Calculated properties

Within HISS, SrSiV₂O₈ (101̄0) (space group P3̄, #147) (4.6 Å film) is found to have an electron affinity of 4.54 eV.
Ag₈V₅Ti (space group Amm2, #38) was studied in DFT-r2SCAN (remark: doubtful), where its near-Fermi-level density of states (DOS, window half-width ≈ 0.4 eV) equals 0.713 states/eV per atom, its near-E_F spin polarization equals 21.78 % and its maximum local spin moment equals 2.361 μB.
Within DFT-PBEsol, Sr₂Li₂AsP (space group Pmc2₁, #26) is found to have a m_e* of 0.47 m_0.
Within r2SCAN+rVV10, GaNiV (110) (space group I4mm, #107) (11.3 Å film) is found to have a computed electronic band gap of 0.00 eV.
Within DFT-HSE06, the (111) surface of vacancy-ordered double perovskite Rb2ZrCl6 (space group Fm-3m) (5.8 Å film) is found to have an electron affinity of 2.77 eV.
Within PBE0, Pb₂BeMgAs₄ (space group I4̄, #82) is found to have a computed electronic band gap of 0.95 eV.
Within DFT-PBEsol, a neutral silver-site vacancy (site 1 of 3) in GaZn₃Ag₄Ba₂ (space group P4̄m2, #115) (30-atom cell) is found to have a near-Fermi-level density of states (DOS, window half-width ≈ 0.4 eV) of 0.546 states/eV per atom.
Within DFT-HSE06, LuLiTe₂ (112̄0) (space group P3̄m1, #164) (4.2 Å film) is found to have an IP of 6.18 eV.